Relaxed structures from a DFT study of Si on W's site beside a vacancy of Se in free-standing monolayer 2H-WSe2

They can include metastable forms and reference structures, such as a clean host or a free molecule. Learned potentials proposed many of the starting structures, and made any amorphous part.

A slab (Se71SiW35, charge +1, net moment 3 μB), relaxed in HSE06:
107
Lattice="19.7233 0 0 -9.8616 17.0809 0 0 0 19" pbc="T T F"
Se 3.345 1.88 7.805
Se 6.602 1.901 7.835
Se 9.862 1.896 7.828
Se 13.121 1.901 7.835
Se 16.377 1.88 7.805
Se 8.225 4.749 7.835
Se 11.498 4.749 7.835
Se -1.662 4.778 7.776
Se 1.662 4.778 7.776
Se 4.943 4.764 7.845
Se 14.78 4.764 7.846
Se -3.3 7.614 7.829
Se 3.299 7.614 7.829
Se 6.58 7.597 7.833
Se 9.862 7.593 7.832
Se 13.143 7.597 7.833
Se -4.931 10.44 7.833
Se -1.641 10.436 7.833
Se 1.64 10.436 7.833
Se 4.931 10.44 7.833
Se 8.214 10.43 7.837
Se 11.509 10.43 7.837
Se 9.862 13.25 7.816
Se -6.572 13.272 7.827
Se -3.283 13.275 7.84
Se 0 13.28 7.833
Se 3.282 13.275 7.84
Se 6.571 13.272 7.827
Se -4.881 16.108 7.817
Se -1.632 16.127 7.834
Se 1.632 16.127 7.834
Se 4.881 16.108 7.817
Se 0 7.575 7.862
Se -8.162 16.166 7.853
Se 8.162 16.166 7.853
W 3.409 0.008 9.5
W 9.861 0.003 9.498
W 16.314 0.008 9.5
Se 0 1.649 9.5
W 4.964 2.847 9.499
W 8.235 2.847 9.498
W 11.488 2.847 9.499
W 14.759 2.847 9.5
W 1.912 3.034 9.5
W 17.81 3.035 9.5
W 0 5.638 9.5
W -3.287 5.73 9.5
W 3.287 5.73 9.5
W 6.587 5.704 9.499
W 9.862 5.701 9.499
W 13.136 5.704 9.499
W -1.658 8.545 9.499
W 1.658 8.545 9.499
W 8.221 8.537 9.499
W 11.502 8.537 9.499
W 4.939 8.551 9.499
W 14.784 8.551 9.499
W -6.568 11.385 9.499
W -3.285 11.378 9.499
W 0 11.385 9.499
W 3.285 11.378 9.499
W 6.568 11.385 9.499
W 9.861 11.373 9.499
W -4.932 14.229 9.499
W -1.637 14.229 9.498
W 1.636 14.229 9.498
W 4.932 14.229 9.499
W 8.217 14.164 9.5
W 11.506 14.164 9.5
Si 9.862 16.281 9.5
W -3.271 17.073 9.499
W 3.271 17.073 9.499
Se 0 7.576 11.137
Se -8.162 16.165 11.149
Se 8.162 16.166 11.148
Se 3.346 1.88 11.195
Se 6.602 1.9 11.163
Se 9.861 1.896 11.168
Se 13.12 1.9 11.163
Se 16.377 1.88 11.195
Se 8.226 4.749 11.162
Se 11.497 4.749 11.162
Se -1.662 4.778 11.224
Se 1.662 4.778 11.224
Se 4.944 4.764 11.153
Se 14.779 4.764 11.153
Se -3.3 7.614 11.17
Se 3.3 7.614 11.17
Se 6.58 7.597 11.164
Se 9.861 7.593 11.165
Se 13.143 7.597 11.165
Se -4.931 10.44 11.165
Se -1.641 10.437 11.164
Se 1.64 10.437 11.164
Se 4.931 10.44 11.165
Se 8.214 10.43 11.162
Se 11.509 10.43 11.162
Se 9.861 13.249 11.184
Se -6.571 13.272 11.172
Se -3.282 13.275 11.157
Se 0 13.28 11.164
Se 3.282 13.275 11.157
Se 6.571 13.272 11.172
Se -4.88 16.108 11.182
Se -1.632 16.127 11.163
Se 1.631 16.127 11.163
Se 4.88 16.108 11.182

A slab (Se71SiW35, charge +1, net moment 1 μB), relaxed in HSE06:
107
Lattice="19.7233 0 0 -9.8616 17.0809 0 0 0 19" pbc="T T F"
Se 3.312 1.926 7.821
Se 6.588 1.914 7.841
Se 9.861 1.905 7.84
Se 13.134 1.913 7.841
Se 16.411 1.927 7.82
Se -1.663 4.768 7.799
Se 1.662 4.769 7.799
Se 8.222 4.751 7.842
Se 11.501 4.751 7.842
Se -3.295 7.61 7.833
Se 3.294 7.61 7.834
Se 6.576 7.592 7.836
Se 9.861 7.586 7.836
Se 13.147 7.592 7.836
Se -4.923 10.432 7.828
Se -1.639 10.439 7.831
Se 1.639 10.439 7.831
Se 4.923 10.432 7.828
Se 8.209 10.417 7.825
Se 11.514 10.417 7.825
Se 9.861 13.223 7.778
Se -6.553 13.253 7.801
Se -3.277 13.28 7.831
Se 0 13.285 7.831
Se 3.277 13.28 7.831
Se 6.552 13.254 7.801
Se -8.122 16.124 7.78
Se -4.877 16.124 7.81
Se -1.631 16.136 7.832
Se 1.63 16.136 7.831
Se 4.877 16.125 7.81
Se 8.123 16.125 7.781
Se 4.937 4.769 7.854
Se 14.786 4.769 7.855
Se 0 7.581 7.859
Se 0 1.503 9.175
Si 9.862 16.203 9.391
W 3.38 0.019 9.471
W 6.593 -0.001 9.496
W 9.862 0.005 9.501
W 13.13 -0.001 9.496
W 16.344 0.021 9.471
W 4.942 2.858 9.505
W 8.225 2.855 9.505
W 11.497 2.856 9.505
W 14.78 2.858 9.505
W 1.785 3.007 9.514
W 17.937 3.005 9.514
W -3.282 5.734 9.512
W 0 5.652 9.506
W 3.282 5.733 9.512
W 6.585 5.706 9.507
W 9.861 5.698 9.505
W 13.138 5.706 9.507
W -4.935 8.547 9.5
W 4.935 8.547 9.5
W 8.218 8.535 9.498
W 11.505 8.535 9.498
W -1.656 8.551 9.501
W 1.655 8.551 9.501
W -6.565 11.379 9.487
W -3.284 11.383 9.493
W 0 11.389 9.496
W 3.284 11.384 9.494
W 6.565 11.379 9.487
W 9.862 11.364 9.48
W 8.209 14.146 9.458
W 11.514 14.146 9.458
W -4.933 14.232 9.482
W -1.638 14.238 9.494
W 1.638 14.238 9.494
W 4.933 14.232 9.482
Se 0 7.587 11.144
Se 9.861 13.249 11.15
Se -3.288 13.285 11.149
Se 3.288 13.285 11.149
Se -8.187 16.169 11.08
Se 8.188 16.17 11.079
Se 3.303 1.893 11.17
Se 6.586 1.903 11.164
Se 9.861 1.9 11.169
Se 13.136 1.903 11.164
Se 16.419 1.894 11.171
Se -1.653 4.785 11.221
Se 1.653 4.786 11.222
Se 4.938 4.765 11.162
Se 8.223 4.751 11.171
Se 11.5 4.751 11.171
Se 14.785 4.765 11.161
Se -3.296 7.622 11.174
Se 3.296 7.622 11.174
Se 6.578 7.6 11.168
Se 9.861 7.595 11.165
Se 13.145 7.601 11.168
Se -4.93 10.444 11.16
Se -1.642 10.446 11.162
Se 1.642 10.446 11.162
Se 4.93 10.444 11.16
Se 8.215 10.433 11.151
Se 11.508 10.433 11.152
Se -6.574 13.276 11.151
Se 0 13.286 11.159
Se 6.574 13.276 11.151
Se -4.901 16.121 11.157
Se -1.636 16.131 11.163
Se 1.636 16.131 11.163
Se 4.901 16.122 11.156

A slab (Se71SiW35), relaxed in HSE06:
107
Lattice="19.7233 0 0 -9.8616 17.0809 0 0 0 19" pbc="T T F"
Se 3.353 1.93 7.803
Se 6.604 1.906 7.847
Se 9.861 1.9 7.849
Se 13.118 1.906 7.845
Se 16.37 1.931 7.798
Se -1.668 4.737 7.825
Se 1.668 4.736 7.828
Se 8.223 4.753 7.85
Se 11.499 4.754 7.849
Se -3.292 7.6 7.843
Se 3.291 7.6 7.845
Se 6.576 7.595 7.848
Se 9.861 7.594 7.849
Se 13.146 7.596 7.847
Se -4.923 10.43 7.843
Se -1.638 10.426 7.844
Se 1.638 10.426 7.844
Se 4.923 10.43 7.844
Se 8.21 10.427 7.837
Se 11.513 10.427 7.836
Se 9.862 13.247 7.799
Se -6.548 13.258 7.806
Se -3.275 13.274 7.841
Se 0 13.274 7.844
Se 3.275 13.274 7.841
Se 6.549 13.258 7.806
Se -8.116 16.138 7.785
Se -4.876 16.126 7.827
Se -1.627 16.126 7.838
Se 1.626 16.126 7.837
Se 4.876 16.125 7.824
Se 8.117 16.137 7.783
Se 4.941 4.767 7.872
Se 14.781 4.768 7.87
Se 0 7.558 7.877
Se 0 1.539 9.063
Si 9.862 16.243 9.382
W 3.389 0.061 9.478
W 16.335 0.061 9.474
W 4.962 2.844 9.514
W 14.761 2.845 9.511
W 1.849 2.936 9.524
W 8.23 2.856 9.513
W 11.493 2.856 9.512
W 17.873 2.937 9.521
W -0.001 5.628 9.519
W -3.278 5.729 9.522
W 3.278 5.728 9.525
W 6.592 5.709 9.517
W 9.861 5.7 9.514
W 13.131 5.709 9.515
W -4.932 8.542 9.511
W -1.656 8.538 9.514
W 1.656 8.538 9.514
W 4.931 8.542 9.512
W 8.217 8.544 9.508
W 11.506 8.544 9.508
W -6.566 11.387 9.497
W -3.279 11.379 9.505
W 0 11.377 9.508
W 3.279 11.379 9.505
W 6.566 11.388 9.498
W 9.862 11.376 9.489
W -4.931 14.224 9.491
W -1.637 14.232 9.504
W 1.637 14.232 9.503
W 4.931 14.224 9.49
W 8.188 14.17 9.464
W 11.536 14.169 9.464
W -3.255 17.074 9.504
W 0 17.075 9.508
W 3.255 17.074 9.502
Se 9.862 13.277 11.143
Se -8.198 16.196 11.069
Se 8.198 16.197 11.069
Se 3.351 1.891 11.207
Se 6.604 1.895 11.174
Se 9.862 1.895 11.173
Se 13.12 1.896 11.171
Se 16.372 1.891 11.203
Se -1.66 4.747 11.216
Se 1.658 4.748 11.217
Se 4.945 4.761 11.166
Se 8.226 4.752 11.181
Se 11.498 4.752 11.179
Se 14.778 4.76 11.163
Se -3.295 7.61 11.187
Se -0.001 7.564 11.154
Se 3.294 7.611 11.188
Se 6.58 7.603 11.178
Se 9.862 7.601 11.172
Se 13.143 7.602 11.177
Se -4.93 10.443 11.167
Se -1.641 10.434 11.174
Se 1.641 10.435 11.174
Se 4.93 10.444 11.167
Se 8.217 10.445 11.161
Se 11.506 10.445 11.161
Se -6.572 13.284 11.163
Se -3.287 13.281 11.159
Se 0 13.278 11.167
Se 3.287 13.282 11.158
Se 6.572 13.286 11.163
Se -4.903 16.123 11.156
Se -1.633 16.123 11.174
Se 1.633 16.123 11.173
Se 4.903 16.125 11.153

A slab (Se71SiW35, net moment 2 μB), relaxed in HSE06:
107
Lattice="19.7233 0 0 -9.8616 17.0809 0 0 0 19" pbc="T T F"
Se 3.358 1.893 7.799
Se 6.608 1.899 7.836
Se 9.862 1.896 7.835
Se 13.118 1.899 7.836
Se 16.372 1.885 7.805
Se -1.659 4.771 7.785
Se 1.662 4.76 7.791
Se 8.226 4.751 7.835
Se 11.499 4.75 7.836
Se -3.296 7.615 7.828
Se 3.297 7.612 7.827
Se 6.58 7.598 7.836
Se 9.862 7.596 7.838
Se 13.145 7.598 7.836
Se -4.93 10.442 7.837
Se -1.64 10.434 7.835
Se 1.64 10.434 7.835
Se 4.929 10.439 7.836
Se 8.214 10.435 7.838
Se 11.509 10.436 7.839
Se -6.568 13.279 7.827
Se -3.281 13.278 7.841
Se 0 13.276 7.837
Se 3.28 13.275 7.84
Se 6.567 13.275 7.828
Se 9.863 13.259 7.819
Se -4.882 16.118 7.83
Se -1.629 16.124 7.833
Se 1.629 16.124 7.834
Se 4.877 16.112 7.827
Se 4.942 4.762 7.854
Se 14.784 4.762 7.852
Se 0.002 7.569 7.864
Se -8.163 16.178 7.856
Se 8.153 16.169 7.852
W 3.394 0.033 9.5
W 16.324 0.015 9.5
Se 0.001 1.597 9.5
W 4.969 2.838 9.5
W 14.758 2.839 9.5
W 8.234 2.853 9.5
W 11.491 2.852 9.5
W 1.894 2.984 9.5
W 17.829 3.006 9.5
W 0.002 5.634 9.5
W -3.282 5.738 9.5
W 3.28 5.737 9.5
W 6.592 5.706 9.5
W 9.862 5.699 9.5
W 13.134 5.706 9.5
W -4.935 8.549 9.5
W -1.658 8.544 9.5
W 1.66 8.544 9.5
W 4.935 8.547 9.5
W 8.219 8.543 9.5
W 11.505 8.542 9.5
W -6.568 11.39 9.5
W -3.282 11.381 9.5
W 0 11.381 9.5
W 3.282 11.379 9.5
W 6.567 11.387 9.5
W 9.861 11.379 9.5
W -4.928 14.228 9.5
W -1.636 14.231 9.5
W 1.636 14.229 9.5
W 4.925 14.226 9.5
W 8.21 14.171 9.5
W 11.513 14.173 9.5
Si 9.859 16.283 9.5
W -3.255 17.073 9.5
W 0 17.077 9.5
W 3.257 17.073 9.5
Se 4.942 4.762 11.146
Se 14.784 4.762 11.148
Se 0.002 7.569 11.136
Se -8.162 16.178 11.144
Se 8.153 16.169 11.148
Se 3.358 1.893 11.201
Se 6.608 1.899 11.164
Se 9.862 1.896 11.164
Se 13.118 1.899 11.164
Se 16.372 1.885 11.196
Se -1.659 4.771 11.215
Se 1.662 4.76 11.209
Se 8.226 4.751 11.164
Se 11.499 4.75 11.164
Se -3.296 7.615 11.172
Se 3.296 7.612 11.172
Se 6.579 7.598 11.164
Se 9.862 7.596 11.162
Se 13.145 7.598 11.164
Se -4.93 10.442 11.163
Se -1.64 10.434 11.165
Se 1.64 10.434 11.165
Se 4.929 10.439 11.163
Se 8.214 10.435 11.162
Se 11.509 10.436 11.161
Se -6.568 13.279 11.173
Se -3.281 13.278 11.159
Se 0 13.276 11.163
Se 3.28 13.275 11.16
Se 6.567 13.275 11.172
Se 9.863 13.259 11.181
Se -4.882 16.118 11.17
Se -1.629 16.124 11.167
Se 1.629 16.124 11.166
Se 4.877 16.112 11.173

A slab (Se71SiW35), relaxed in HSE06:
107
Lattice="19.7233 0 0 -9.8616 17.0809 0 0 0 19" pbc="T T F"
Se 3.351 1.891 7.794
Se 6.603 1.897 7.824
Se 9.862 1.897 7.822
Se 13.12 1.897 7.824
Se 16.372 1.891 7.794
Se -1.658 4.747 7.783
Se 1.659 4.747 7.783
Se 4.945 4.761 7.833
Se 8.226 4.754 7.816
Se 11.498 4.754 7.816
Se 14.778 4.762 7.833
Se -3.294 7.611 7.81
Se 0 7.564 7.845
Se 3.294 7.611 7.81
Se 6.58 7.605 7.82
Se 9.862 7.604 7.825
Se 13.144 7.605 7.82
Se -4.93 10.445 7.831
Se -1.641 10.435 7.823
Se 1.641 10.435 7.823
Se 4.931 10.445 7.83
Se 8.217 10.447 7.837
Se 11.506 10.447 7.837
Se -6.572 13.287 7.835
Se -3.287 13.283 7.839
Se 0 13.278 7.83
Se 3.287 13.283 7.839
Se 6.573 13.287 7.835
Se -4.903 16.125 7.843
Se -1.633 16.124 7.823
Se 1.633 16.124 7.823
Se 4.904 16.125 7.843
Se 9.862 13.279 7.855
Se -8.198 16.201 7.931
Se 8.198 16.201 7.931
W 3.389 0.063 9.524
W 16.334 0.063 9.524
W 4.962 2.845 9.485
W 14.761 2.846 9.485
W 1.852 2.936 9.477
W 8.23 2.858 9.483
W 11.493 2.858 9.483
W 17.872 2.936 9.477
W 0 5.628 9.481
W -3.278 5.729 9.475
W 3.279 5.729 9.475
W 6.593 5.71 9.48
W 9.862 5.702 9.482
W 13.131 5.71 9.48
W -4.931 8.543 9.485
W -1.656 8.539 9.484
W 1.656 8.538 9.484
W 4.932 8.543 9.485
W 8.217 8.546 9.489
W 11.507 8.546 9.489
W -6.566 11.389 9.5
W -3.279 11.38 9.492
W 0 11.378 9.489
W 3.279 11.38 9.492
W 6.566 11.39 9.5
W 9.862 11.378 9.509
W -4.93 14.225 9.507
W -1.637 14.233 9.493
W 1.637 14.233 9.493
W 4.93 14.225 9.507
W 8.188 14.172 9.534
W 11.536 14.172 9.535
W -3.254 17.075 9.493
W 0 17.077 9.487
W 3.255 17.075 9.493
Si 9.862 16.244 9.619
Se 0 1.541 9.941
Se 9.862 1.902 11.146
Se 13.118 1.907 11.15
Se 4.943 4.769 11.126
Se 8.225 4.755 11.147
Se 11.499 4.755 11.146
Se 14.781 4.769 11.126
Se 0 7.559 11.121
Se 6.577 7.597 11.149
Se 9.862 7.595 11.147
Se 13.147 7.597 11.149
Se 3.355 1.931 11.199
Se 6.606 1.907 11.15
Se 16.368 1.932 11.199
Se -1.669 4.738 11.173
Se 1.669 4.737 11.173
Se -3.292 7.601 11.153
Se 3.292 7.601 11.154
Se -4.922 10.432 11.154
Se -1.638 10.427 11.153
Se 1.638 10.427 11.153
Se 4.923 10.432 11.154
Se 8.21 10.429 11.161
Se 11.513 10.429 11.161
Se 9.862 13.249 11.199
Se -6.548 13.26 11.192
Se -3.274 13.275 11.156
Se 0 13.275 11.153
Se 3.274 13.275 11.156
Se 6.548 13.26 11.191
Se -8.115 16.14 11.217
Se -4.874 16.127 11.172
Se -1.626 16.128 11.159
Se 1.626 16.127 11.159
Se 4.874 16.127 11.172
Se 8.116 16.14 11.216

A slab (Se71SiW35, charge -1, net moment 1 μB), relaxed in r2SCAN+rVV10:
107
Lattice="19.7951 0 0 -9.8975 17.143 0 0 0 19" pbc="T T F"
Se 3.393 1.899 7.775
Se 6.642 1.902 7.83
Se 9.897 1.901 7.834
Se 13.153 1.902 7.829
Se 16.402 1.899 7.773
Se -1.666 4.752 7.795
Se 1.666 4.752 7.796
Se 8.255 4.771 7.832
Se 11.539 4.771 7.831
Se -3.306 7.632 7.823
Se 3.305 7.632 7.824
Se 6.602 7.63 7.834
Se 9.897 7.631 7.837
Se 13.192 7.63 7.833
Se -4.947 10.48 7.837
Se -1.645 10.464 7.832
Se 1.645 10.464 7.832
Se 4.947 10.479 7.837
Se 8.245 10.486 7.836
Se 11.549 10.486 7.836
Se -6.588 13.334 7.82
Se -3.29 13.322 7.837
Se 0 13.318 7.835
Se 3.289 13.322 7.836
Se 6.588 13.334 7.82
Se 9.897 13.336 7.83
Se -4.897 16.177 7.833
Se -1.633 16.177 7.827
Se 1.632 16.177 7.827
Se 4.897 16.177 7.832
Se 4.961 4.776 7.858
Se 14.833 4.776 7.856
Se 0 7.582 7.864
Se -8.188 16.256 7.854
Se 8.188 16.256 7.853
W 3.418 0.061 9.501
W 16.377 0.062 9.499
Se 0 1.627 9.503
W 4.998 2.835 9.501
W 14.797 2.835 9.499
W 8.265 2.865 9.5
W 11.53 2.865 9.499
W 1.948 2.957 9.501
W 17.846 2.957 9.5
W 0 5.639 9.501
W 6.619 5.731 9.5
W 9.897 5.723 9.499
W 13.176 5.731 9.499
W -3.284 5.754 9.5
W 3.283 5.754 9.501
W -4.949 8.576 9.5
W -1.666 8.567 9.5
W 1.665 8.567 9.501
W 4.948 8.576 9.501
W 8.246 8.584 9.5
W 11.548 8.584 9.499
W -6.593 11.44 9.5
W -3.289 11.419 9.5
W 0 11.414 9.5
W 3.289 11.419 9.5
W 6.592 11.441 9.5
W 9.897 11.434 9.5
W -8.216 14.252 9.5
W -4.942 14.272 9.5
W -1.641 14.279 9.5
W 1.641 14.279 9.499
W 4.941 14.273 9.499
W 8.216 14.252 9.499
Si 9.897 16.364 9.501
W -3.257 17.133 9.5
W 0 17.131 9.499
W 3.256 17.133 9.499
Se 4.962 4.776 11.144
Se 14.833 4.776 11.142
Se 0 7.582 11.137
Se -8.187 16.255 11.148
Se 8.187 16.255 11.147
Se 3.394 1.899 11.227
Se 6.642 1.902 11.17
Se 9.897 1.901 11.164
Se 13.152 1.902 11.169
Se 16.401 1.899 11.226
Se -1.667 4.752 11.205
Se 1.666 4.752 11.206
Se 8.256 4.771 11.168
Se 11.539 4.771 11.167
Se -3.306 7.632 11.177
Se 3.305 7.632 11.178
Se 6.603 7.63 11.167
Se 9.897 7.631 11.162
Se 13.192 7.63 11.166
Se -4.947 10.48 11.163
Se -1.645 10.464 11.169
Se 1.645 10.464 11.169
Se 4.947 10.48 11.163
Se 8.245 10.486 11.164
Se 11.549 10.486 11.163
Se -6.588 13.333 11.18
Se -3.289 13.322 11.163
Se 0 13.319 11.164
Se 3.289 13.322 11.163
Se 6.587 13.334 11.179
Se 9.897 13.336 11.17
Se -4.897 16.177 11.168
Se -1.632 16.177 11.172
Se 1.632 16.177 11.171
Se 4.896 16.177 11.166

A slab (Se71SiW35, charge -1, net moment 1 μB), relaxed in r2SCAN+rVV10:
107
Lattice="19.7951 0 0 -9.8975 17.143 0 0 0 19" pbc="T T F"
Se 3.316 1.957 7.838
Se 16.478 1.957 7.838
Se -6.567 13.295 7.84
Se 6.567 13.296 7.84
Se 9.897 13.29 7.819
Se -8.112 16.151 7.75
Se -4.882 16.178 7.836
Se 4.882 16.178 7.837
Se 8.113 16.152 7.752
Se 6.609 1.917 7.888
Se 9.897 1.912 7.899
Se 13.185 1.917 7.888
Se -1.651 4.767 7.861
Se 1.651 4.767 7.861
Se 4.948 4.783 7.908
Se 8.247 4.769 7.905
Se 11.546 4.769 7.905
Se 14.846 4.783 7.908
Se -3.297 7.622 7.899
Se 0 7.613 7.912
Se 3.296 7.622 7.899
Se 6.595 7.619 7.902
Se 9.897 7.616 7.903
Se 13.199 7.619 7.902
Se -4.938 10.463 7.892
Se -1.644 10.47 7.894
Se 1.644 10.47 7.894
Se 4.937 10.463 7.892
Se 8.238 10.459 7.884
Se 11.556 10.459 7.883
Se -3.282 13.32 7.882
Se 0 13.325 7.889
Se 3.282 13.321 7.883
Se -1.632 16.189 7.881
Se 1.631 16.189 7.881
Se -0.001 1.605 8.415
Si 9.897 16.421 9.301
W 3.396 0.046 9.47
W 16.399 0.046 9.47
W 1.709 2.934 9.531
W 4.945 2.86 9.546
W 14.848 2.86 9.546
W 18.084 2.935 9.531
W -6.589 11.428 9.544
W 6.588 11.428 9.544
W 9.897 11.423 9.53
W 8.224 14.235 9.477
W 11.571 14.235 9.476
W -4.948 14.283 9.523
W 4.947 14.283 9.523
W -3.281 17.134 9.539
W 3.28 17.134 9.54
W 9.897 -0.002 9.556
W 8.248 2.861 9.563
W 11.546 2.862 9.563
W -3.276 5.728 9.569
W 0 5.685 9.559
W 3.276 5.728 9.57
W 6.601 5.723 9.57
W 9.897 5.716 9.571
W 13.193 5.723 9.57
W -4.945 8.571 9.567
W -1.655 8.575 9.566
W 1.655 8.575 9.566
W 4.944 8.571 9.567
W 8.245 8.572 9.563
W 11.549 8.572 9.563
W -3.293 11.424 9.555
W 0 11.426 9.56
W 3.292 11.424 9.556
W -1.643 14.287 9.55
W 1.643 14.288 9.55
Se -8.266 16.297 11.03
Se 8.266 16.298 11.031
Se 3.267 1.901 11.19
Se 6.591 1.899 11.213
Se 9.897 1.903 11.224
Se 13.203 1.9 11.213
Se 16.527 1.901 11.191
Se -1.628 4.75 11.25
Se 1.627 4.749 11.249
Se 4.942 4.761 11.219
Se 8.246 4.762 11.233
Se 11.548 4.762 11.234
Se 14.853 4.761 11.219
Se -3.296 7.623 11.236
Se 0 7.607 11.216
Se 3.295 7.623 11.236
Se 6.597 7.626 11.233
Se 9.897 7.626 11.23
Se 13.197 7.626 11.233
Se -4.949 10.485 11.221
Se -1.649 10.48 11.228
Se 1.648 10.48 11.228
Se 4.948 10.485 11.221
Se 8.249 10.49 11.209
Se 11.545 10.49 11.209
Se -3.306 13.34 11.204
Se 0 13.335 11.219
Se 3.306 13.34 11.205
Se -6.609 13.353 11.192
Se 6.609 13.353 11.193
Se 9.897 13.353 11.166
Se -4.946 16.192 11.186
Se -1.649 16.19 11.218
Se 1.648 16.19 11.218
Se 4.946 16.192 11.186

A slab (Se71SiW35, charge -1, net moment 3 μB), relaxed in r2SCAN+rVV10:
107
Lattice="19.7951 0 0 -9.8975 17.143 0 0 0 19" pbc="T T F"
Se 3.358 1.922 7.812
Se 16.439 1.921 7.814
Se -1.646 4.813 7.812
Se 1.644 4.81 7.814
Se -6.578 13.307 7.84
Se 6.577 13.306 7.84
Se 9.898 13.293 7.812
Se -8.129 16.168 7.762
Se -4.874 16.167 7.824
Se 4.872 16.166 7.824
Se 8.126 16.166 7.762
Se 6.628 1.91 7.868
Se 9.897 1.907 7.881
Se 13.167 1.91 7.868
Se 4.951 4.781 7.889
Se 8.251 4.768 7.886
Se 11.543 4.768 7.886
Se 14.842 4.781 7.888
Se -3.305 7.639 7.875
Se 0 7.618 7.902
Se 3.303 7.639 7.874
Se 6.599 7.622 7.885
Se 9.897 7.618 7.887
Se 13.196 7.622 7.885
Se -4.944 10.473 7.878
Se -1.645 10.474 7.879
Se 1.644 10.475 7.879
Se 4.942 10.472 7.878
Se 8.241 10.464 7.874
Se 11.554 10.464 7.874
Se -3.282 13.318 7.871
Se 0 13.324 7.875
Se 3.281 13.318 7.87
Se -1.63 16.184 7.868
Se 1.629 16.184 7.869
Se 0 1.648 8.56
Si 9.896 16.475 9.326
W 3.41 0.015 9.47
W 16.383 0.011 9.47
W 4.968 2.843 9.526
W 14.827 2.844 9.526
W 8.256 2.859 9.547
W 11.539 2.859 9.547
W 1.83 2.987 9.501
W 17.967 2.992 9.5
W -3.28 5.744 9.537
W -0.001 5.683 9.54
W 3.277 5.745 9.536
W 6.605 5.722 9.549
W 13.189 5.723 9.549
W -4.951 8.578 9.549
W -1.662 8.582 9.549
W 1.662 8.582 9.549
W 4.949 8.578 9.549
W 8.247 8.573 9.548
W 11.547 8.572 9.548
W -6.592 11.432 9.535
W -3.294 11.425 9.543
W -0.001 11.427 9.547
W 3.293 11.425 9.543
W 6.59 11.431 9.535
W 9.897 11.427 9.524
W 8.245 14.237 9.478
W 11.549 14.238 9.478
W -4.942 14.283 9.515
W -1.642 14.284 9.538
W 1.641 14.283 9.538
W 4.94 14.282 9.515
W -3.275 17.134 9.527
W -0.001 17.14 9.542
W 3.274 17.134 9.527
W 9.897 5.717 9.553
Se -8.256 16.301 11.044
Se 8.251 16.298 11.045
Se 3.298 1.879 11.19
Se 6.605 1.898 11.202
Se 9.897 1.901 11.212
Se 13.19 1.899 11.202
Se 16.5 1.879 11.188
Se -1.646 4.758 11.238
Se 1.645 4.756 11.236
Se 4.94 4.761 11.188
Se 8.247 4.762 11.216
Se 11.547 4.762 11.216
Se 14.854 4.762 11.189
Se -3.302 7.627 11.217
Se 0 7.609 11.193
Se 3.301 7.627 11.218
Se 6.598 7.623 11.215
Se 9.897 7.624 11.215
Se 13.196 7.624 11.216
Se -4.951 10.486 11.21
Se -1.649 10.479 11.216
Se 1.648 10.479 11.216
Se 4.95 10.486 11.209
Se 8.248 10.488 11.2
Se 11.546 10.488 11.2
Se -3.302 13.335 11.196
Se 0 13.332 11.209
Se 3.301 13.335 11.196
Se 9.897 13.347 11.175
Se -6.611 13.356 11.182
Se 6.61 13.355 11.182
Se -4.927 16.18 11.183
Se -1.645 16.186 11.206
Se 1.644 16.186 11.205
Se 4.924 16.179 11.184

A slab (Se71SiW35, charge -1, net moment 1 μB), relaxed in HSE06:
107
Lattice="19.7233 0 0 -9.8616 17.0809 0 0 0 19" pbc="T T F"
Se 3.388 1.893 7.779
Se 6.621 1.893 7.833
Se 9.862 1.893 7.838
Se 13.103 1.893 7.833
Se 16.335 1.893 7.779
Se -1.666 4.736 7.8
Se 1.666 4.736 7.799
Se 8.226 4.753 7.835
Se 11.497 4.753 7.835
Se -3.294 7.605 7.825
Se 3.294 7.605 7.825
Se 6.579 7.602 7.836
Se 9.862 7.602 7.841
Se 13.144 7.601 7.836
Se -4.929 10.44 7.84
Se -1.639 10.425 7.834
Se 1.639 10.425 7.834
Se 4.929 10.441 7.84
Se 8.215 10.446 7.839
Se 11.508 10.446 7.839
Se -6.563 13.283 7.823
Se -3.278 13.273 7.84
Se 0 13.269 7.839
Se 3.278 13.273 7.84
Se 6.563 13.283 7.823
Se 9.862 13.284 7.833
Se -4.88 16.118 7.837
Se -1.626 16.117 7.831
Se 1.626 16.117 7.831
Se 4.88 16.118 7.837
Se 4.945 4.758 7.86
Se 14.778 4.758 7.861
Se 0 7.55 7.868
Se -8.158 16.192 7.858
Se 8.158 16.193 7.859
W 3.405 0.062 9.5
W 16.318 0.062 9.501
Se 0 1.61 9.501
W 4.985 2.825 9.499
W 14.738 2.825 9.5
W 1.94 2.941 9.499
W 8.236 2.854 9.5
W 11.487 2.854 9.5
W 17.783 2.941 9.5
W 0 5.612 9.499
W -3.274 5.735 9.5
W 3.275 5.735 9.499
W 6.596 5.71 9.499
W 9.862 5.701 9.5
W 13.127 5.71 9.5
W -4.932 8.544 9.499
W -1.66 8.535 9.499
W 1.66 8.535 9.499
W 4.932 8.544 9.499
W 8.217 8.551 9.499
W 11.507 8.551 9.499
W -6.568 11.397 9.499
W -3.277 11.377 9.499
W 0 11.371 9.499
W 3.277 11.377 9.499
W 6.568 11.397 9.499
W 9.862 11.389 9.499
W -8.187 14.193 9.5
W -4.924 14.219 9.5
W -1.635 14.226 9.5
W 1.635 14.226 9.5
W 4.924 14.219 9.5
W 8.187 14.193 9.5
Si 9.862 16.305 9.5
W -3.243 17.069 9.5
W 0 17.068 9.5
W 3.243 17.069 9.5
Se 4.945 4.759 11.138
Se 14.778 4.759 11.139
Se 0 7.55 11.13
Se -8.157 16.193 11.142
Se 8.158 16.193 11.142
Se 3.388 1.893 11.22
Se 6.62 1.893 11.167
Se 9.861 1.893 11.162
Se 13.103 1.893 11.167
Se 16.335 1.893 11.221
Se -1.666 4.737 11.2
Se 1.666 4.736 11.199
Se 8.226 4.753 11.164
Se 11.497 4.753 11.164
Se -3.294 7.606 11.173
Se 3.294 7.605 11.173
Se 6.579 7.602 11.162
Se 9.862 7.603 11.158
Se 13.144 7.602 11.163
Se -4.929 10.44 11.159
Se -1.639 10.425 11.164
Se 1.639 10.425 11.164
Se 4.929 10.44 11.159
Se 8.215 10.446 11.16
Se 11.508 10.446 11.16
Se -6.563 13.283 11.177
Se -3.278 13.273 11.159
Se 0 13.269 11.16
Se 3.278 13.272 11.159
Se 6.563 13.282 11.177
Se 9.862 13.284 11.166
Se -4.88 16.118 11.163
Se -1.626 16.117 11.169
Se 1.626 16.117 11.169
Se 4.879 16.118 11.163
